## LiCa2NTe [P4/mmm], neutral Cu interstitial, 30-atom cell, μi = μi(pure element)
DFT-r2SCAN results
defect formation energy: 2.7 eV